Simulation summary

Q: What does r²SCAN give for La4GeSe3 [I4/mmm]?
A: The bulk modulus B is 68 GPa.

Q: What does r²SCAN give for pyrochlore calcium pyroniobate?
A: The bulk modulus B is 155 GPa.